DFT results

Compound & Functional & Remark & ΔE$_{seg}$ (reference: same defect in bulk TiN, negative = segregation favored) [eV] \\
\hline
diffusion of the pair of substitutional Si and a vacancy on Ti sites along the Σ5 (310)[001] symmetric tilt grain boundary in rock-salt TiN & r2SCAN meta-GGA & not checked against measurements & -1.24 \\